Simulation summary

Hg substituting for In (3-fold site) in In$_3$Ir (Cmcm, orthorhombic) (sublattice concentration 1/18) was studied in r²SCAN+SOC (remark: doubtful: it includes the strain energy of another functional's geometry), where its energy of substitution equals 0.52 eV.
Within PET-OMat-S (machine-learned potential), N substituting for S (site 6 of 8) in Hf2ZrTaS8 (Cm) (1 in 16) (remark: doubtful: it includes the strain energy of another functional's geometry) is found to have an energy of substitution of 0.28 eV.
Within DFT (PBEsol), Ti substituting for Sb in Na$_2$SbScTe$_4$ (P2/m, monoclinic) (sublattice concentration 1/4) is found to have an energy of substitution of -1.11 eV.
Bi substituting for Ge in Ge$_3$Ti$_5$ (P$\bar{3}$1m, trigonal) (sublattice concentration 1/18) was studied in DFT (PBEsol), where its energy of substitution equals 1.92 eV.
Within SevenNet-0 (machine-learned potential), S substituting for O in Ba$_2$BiO$_6$Os (R$\bar{3}$, rhombohedral) (sublattice concentration 1/18) (remark: not the ground state) is found to have an energy of substitution of 1.90 eV.
Within DFT (PBEsol), Si substituting for C (next to 3 Ta and 3 V) in TaVCrC2 (R3m) (1 in 14) is found to have an energy of substitution of 3.40 eV.
Vanadium substituting for Cd in CdAs$_2$ (cadmium diarsenide) (I4$_1$22, tetragonal) (sublattice concentration 1/16) was studied in hybrid DFT (HSE06), where its energy of substitution equals 0.07 eV.
Lu substituting for Ir (site 1 of 2) in FeIr$_3$ (P4/mmm, tetragonal) (sublattice concentration 1/24) was studied in SevenNet-0 (machine-learned potential), where its energy of substitution equals -1.41 eV.
Within PET-OMAD-S (machine-learned potential), Ga substituting for Sn in Au$_4$Mg$_3$Sn (Im$\bar{3}$m, cubic) (sublattice concentration 1/4) is found to have an energy of substitution of -0.26 eV.
Within hybrid DFT (HSE06), Zn substituting for Al (next to 2 Ag and 10 Al) in AgAl$_7$ (Fm$\bar{3}$m, cubic) (sublattice concentration 1/28) is found to have an energy of substitution of 0.13 eV.
Within MS-PBEl, Ge substituting for In in CuHg2InS4 (Pmn21) (1 in 4) (remark: doubtful: it includes the strain energy of another functional's geometry) is found to have an energy of substitution of 1.54 eV.
Within DFT (r2SCAN), Ag substituting for Cu in CaNi3CuB (P6/mmm) (1 in 6) is found to have an energy of substitution of 0.25 eV.
Sn substituting for Te in 1T-hafnium ditelluride (sublattice concentration 1/18) was studied in rev-vdW-DF2, where its energy of substitution equals 2.05 eV.
Se substituting for N (site 1 of 5) in Ga$_8$N$_5$P$_3$ (P3m1, trigonal) (sublattice concentration 1/15) was studied in r²SCAN+D4, where its energy of substitution equals 0.83 eV.
Within hybrid DFT (HSE06), In substituting for Au (14-fold site) in BaAu8Cu4 (C2/m) (1 in 16) is found to have an energy of substitution of -0.19 eV.
Within DFT (PBEsol), Mo substituting for Al in chalcopyrite copper aluminum sulfide (I$\bar{4}$2d, tetragonal) (sublattice concentration 1/8) is found to have an energy of substitution of 3.30 eV.
Within DFT (r2SCAN), S substituting for Se in Au$_3$Se$_4$V (P$\bar{4}$3m, cubic) (sublattice concentration 1/16) is found to have an energy of substitution of -0.12 eV.
Li substituting for Ga in chromium gallium carbide MAX phase (sublattice concentration 1/8) was studied in DFT (PBEsol), where its energy of substitution equals 0.53 eV.
Within hybrid DFT (HSE06), Bi substituting for Sn in AuInSe$_3$Sn (Cmcm, orthorhombic) (sublattice concentration 1/6) (remark: doubtful: it includes the strain energy of another functional's geometry) is found to have an energy of substitution of 1.14 eV.
Hf substituting for Zr (site 3 of 3) in C$_5$TaWZr$_3$ (R3m, rhombohedral) (sublattice concentration 1/12) was studied in mBEEF (remark: doubtful: it includes the strain energy of another functional's geometry), where its energy of substitution equals -0.55 eV.
Within HSE06+D3(BJ), I substituting for Te (site 1 of 3) in HfTe$_3$ (hafnium tritelluride) (P2$_1$/m, monoclinic) (sublattice concentration 1/24) (remark: doubtful: it includes the strain energy of another functional's geometry) is found to have an energy of substitution of -0.44 eV.
Ru substituting for Co in a sheet of CoO2 (1 in 12) was studied in DFT (PBEsol) (remark: doubtful), where its energy of substitution equals 0.22 eV.
Ba substituting for Sr in SrSnO3 (Imma) (1 in 6) was studied in PET-OMat-S (machine-learned potential), where its energy of substitution equals 0.32 eV.
Within optPBE-vdW, the point defect Si_Al in orthorhombic AlAgRuMo5 (Pmm2, no. 25) (sublattice concentration 1/4) (remark: doubtful: it includes the strain energy of another functional's geometry) is found to have an energy of substitution of 0.08 eV.
V substituting for Hf in CrHfAs2 (P-3m1) (1 in 8) was studied in DFT (r2SCAN), where its energy of substitution equals 1.28 eV.
Within r²SCAN+rVV10, In substituting for Ca in CaCrF$_5$ (C2/c, monoclinic) (sublattice concentration 1/4) (remark: doubtful: it includes the strain energy of another functional's geometry) is found to have an energy of substitution of 6.13 eV.
F substituting for N in N$_2$RuZr$_4$ (Cmcm, orthorhombic) (sublattice concentration 1/8) was studied in PET-MAD-S 1.6 (machine-learned potential), where its energy of substitution equals -0.18 eV.
As substituting for Si (9-fold site) in Nb$_5$Si$_3$ (pentaniobium trisilicide) (Fmmm, orthorhombic) (sublattice concentration 1/12) was studied in r²SCAN+SOC (remark: doubtful: it includes the strain energy of another functional's geometry), where its energy of substitution equals 0.53 eV.
Within DFT (r2SCAN), Ta substituting for Y in Ir$_2$Mg$_3$Y$_3$Zn (P31m, trigonal) (sublattice concentration 1/9) is found to have an energy of substitution of 1.71 eV.
Si substituting for Ge in GeTa$_2$ (Pnma, orthorhombic) (sublattice concentration 1/8) was studied in SOGGA11 (remark: doubtful: it includes the strain energy of another functional's geometry), where its energy of substitution equals -0.25 eV.
Within r²SCAN+SOC, Sb substituting for Sn in AlSc$_6$Sn (P4/mmm, tetragonal) (sublattice concentration 1/4) (remark: doubtful: it includes the strain energy of another functional's geometry) is found to have an energy of substitution of -0.25 eV.
Within MACE-MPA-0 (machine-learned potential), Ag substituting for Mg in MgTi$_2$Zr$_3$ (P4/mmm, tetragonal) (sublattice concentration 1/4) is found to have an energy of substitution of -0.21 eV.